A Zn atom (bonded to 4 O; 3.22 Å from the defect) at interstitial H (charge -1; as a hydroxyl; nearest metals Zn at 2.7 Å, In at 2.7 Å, In at 3.1 Å, Zn at 3.2 Å and Ga at 3.3 Å) in amorphous In-Ga-Zn oxide (In:Ga:Zn = 1:4:1) was studied in LAK on r2SCAN geometries (remark: such values missed their lab check; a learned potential made the glass; metals trap two of the electrons, and in HSE06 such forms are almost never as stable as charge +1), where its ⁶⁷Zn NMR quadrupolar coupling parameter C_Q equals 17.7 MHz.
Within DD-PBE0 on HSE06 geometries, a nearest-neighbor Ta_Zr–Ga_Zr pair in monoclinic zirconium(IV) oxide (charge -1, spin 1/2, about C1 symmetry, nucleus: Ta with 7 O at 2.02 to 2.22 Å, part of the defect and with the most spin) is found to have a Voronoi atomic spin population ρ of 0.593 electrons.
the initially clean α-Al2O3(1-102) surface with 6.6 O atoms per nm² each replaced by 2 Br (1.22 nm² supercell) was studied in r2SCAN+rVV10 (remark: a rebuilt layer, which a real surface needn't reach; from a provisional projection), where its baseline mean ICOHP per surviving Al–O back bond, prior to modification, surface Al that goes on to bond 1 added Br equals -4.64 eV and its post-modification mean ICOHP of surviving back bonds to O at surface Al bonded to 1 added Br equals -5.85 eV.
A C atom (in C11H19O2Ti; bonded to 3 H and C; 4.4 Å above the adsorbate-free surface's top heavy atom; one of 3 alike) of the adsorbed product of the step O-Ti(C5Me5)(OMe)2* + H2O → O-Ti(C5Me5)(OH)(OMe)* + MeOH (earlier: Ti(C5Me5)(OMe)3 binds at O-H and loses OMe as MeOH) on hydroxylated (001) surface of anatase TiO2 with 4.7 terminal OH groups per nm² (areal coverage of 0.78 per square nanometer) was studied in HSE06 ΔSCF on r2SCAN+rVV10 geometries (remark: its lab check passed, but had no case like this; the real surface's full reconstruction is left out; the product may have lower forms), where its C 1s BE (vs. E_vac of the adsorbate-free surface, one-point calibration to experiment) equals 291.33 eV.
A nearest-neighbor S_Si–Au_Si pair in Si (elemental silicon) (net spin moment: 2 μB for charge +1, 1 μB for charge 0) was studied in HISS (remark: the spin is unsure; from an extrapolated curve; such barriers missed their lab check, and real ones can be far lower), where its classical electron trapping barrier from configuration-coordinate potential energy curves, defect charge +1 before capture equals 0.55 eV and its classical barrier for hole capture at charge state 0 (configuration-coordinate diagram) equals 0.34 eV.
A vacancy of O next to interstitial H in ZrSiO4 (I41/amd) (charge 0, spin 1/2, about Cs symmetry, nucleus: Zr with 7 O at 2.14 to 2.29 Å, with the most spin) was studied in DD-PBE0 on HSE06 geometries (remark: hardly checked against measurements for such a metal; this charge is never the stable one; much of the isotropic part may be the PAW potential's error; the isotropic part is numerically unsure by about 3 MHz; the orbital term is left out, and may be large; the isotropic part lacks core polarization), where its ⁹¹Zr isotropic hyperfine coupling constant equals 62.6 MHz.
N on O's site next to N on O's site in rhombohedral LaAlO3 (R-3c) (in its lowest form at each charge) was studied in r2SCAN (remark: rough, as the host's stress is far from linear; the supercell may bias an open shell's anisotropy; not checked against measurements), where its lowest eigenvalue of the elastic dipole tensor in charge state +2, with the Fermi level at the VBM (positive for lattice expansion) equals 4.1 eV, its middle of the three eigenvalues of the elastic dipole P, charge state q = +2, Fermi level pinned at the VBM, P > 0 for expansion equals 14.9 eV and its largest elastic dipole eigenvalue at charge +2, Fermi energy at the valence-band maximum (positive if the lattice expands) equals 18.1 eV.
A nearest-neighbor V_Ga–Sc_Ga pair in GaN (gallium mononitride) (charge -1, spin 1, about Cs symmetry, nucleus: Ga with 4 N at 1.92 to 1.95 Å, 1.92 Å from the atom with the most spin, mean of 2 alike) was studied in HSE06 (remark: the isotropic part lacks core polarization), where its ⁶⁹Ga principal hyperfine coupling constant (smallest in magnitude) equals -50.7 MHz, its gallium-69 hyperfine parameter along the principal axis of second-strongest coupling equals -51.9 MHz and its largest-magnitude principal value of the ⁶⁹Ga hyperfine tensor equals -52.4 MHz.